First-principles data

calcite-type ScBO3 [R-3c], neutral Sc vacancy (V_Sc)
functional: r2SCAN
change in total supercell magnetisation on introducing a vacancy: 3 μB

Na2Ba2HgPo2Te [R-3m], neutral Te vacancy
functional: r2SCAN+rVV10
change in total supercell magnetisation on introducing a vacancy: 0.00 μB

Ba2PdH4 [I4/mmm], neutral Ba vacancy (V_Ba)
functional: r2SCAN+rVV10
change in total supercell magnetisation on introducing a vacancy: 0.00 μB

MnTiO4 [P21212], neutral O vacancy (V_O)
functional: r2SCAN
change in total supercell magnetisation on introducing a vacancy: 0.00 μB

ordered CaTe0.5S0.5 [R-3m], neutral S vacancy (V_S)
functional: r2SCAN+rVV10
change in total supercell magnetisation on introducing a vacancy: 0.00 μB

MnTa3O6 [Immm], neutral O vacancy
functional: r2SCAN
change in total supercell magnetisation on introducing a vacancy: 0.32 μB

half-Heusler ZrRuSb, neutral Sb vacancy (V_Sb)
functional: r2SCAN
change in total supercell magnetisation on introducing a vacancy: 0.00 μB

Pt3Cd7 [Imm2], neutral Pt vacancy (V_Pt)
functional: r2SCAN
change in total supercell magnetisation on introducing a vacancy: 0.00 μB

Cu3Ta4O12 [R3c], neutral O vacancy (V_O)
functional: r2SCAN
change in total supercell magnetisation on introducing a vacancy: -2.01 μB

Ba8Nb7O24 [P3m1], neutral O vacancy
functional: r2SCAN
change in total supercell magnetisation on introducing a vacancy: 0.94 μB

Ag6BiO8(CO3) [Cc], neutral O vacancy (V_O)
functional: r2SCAN
change in total supercell magnetisation on introducing a vacancy: -1.77 μB

MgNiO2 [P4/mmm], neutral O vacancy (V_O)
functional: r2SCAN+U
change in total supercell magnetisation on introducing a vacancy: 0.00 μB

Mg7Be16N15 [C2/m], neutral N vacancy
functional: r2SCAN
change in total supercell magnetisation on introducing a vacancy: 1 μB

Zr34Mo2O37 [Amm2], neutral O vacancy (V_O)
functional: r2SCAN
change in total supercell magnetisation on introducing a vacancy: 1.95 μB

Al5C3N [P63mc], neutral N vacancy (V_N)
functional: r2SCAN
change in total supercell magnetisation on introducing a vacancy: 1 μB

Ca2MnGaO5 [Ima2], neutral O vacancy (V_O)
functional: r2SCAN
change in total supercell magnetisation on introducing a vacancy: 2 μB

InTi4N5 [R-3m], neutral In vacancy
functional: r2SCAN
change in total supercell magnetisation on introducing a vacancy: 0.00 μB

Ba4Sr4Zn4TaW3O24 [P-43m], neutral O vacancy (V_O)
functional: r2SCAN
change in total supercell magnetisation on introducing a vacancy: 0.00 μB

Y19Ir4In17 [P4/m], neutral In vacancy (V_In)
functional: r2SCAN
change in total supercell magnetisation on introducing a vacancy: -0.48 μB

Bi2S3 [R-3m], neutral S vacancy (V_S)
functional: r2SCAN+rVV10
change in total supercell magnetisation on introducing a vacancy: 0.00 μB

CsAcTe2 [Fd-3m], neutral Te vacancy (V_Te)
functional: r2SCAN+rVV10
change in total supercell magnetisation on introducing a vacancy: 0.83 μB

SrHfN2 [P4/nmm], neutral N vacancy (V_N)
functional: r2SCAN
change in total supercell magnetisation on introducing a vacancy: 0.00 μB

CdSiN2 [Pna21], neutral Cd vacancy
functional: r2SCAN
change in total supercell magnetisation on introducing a vacancy: 1.94 μB

K31Ga11Te12 [P3], neutral Te vacancy
functional: r2SCAN
change in total supercell magnetisation on introducing a vacancy: 0.01 μB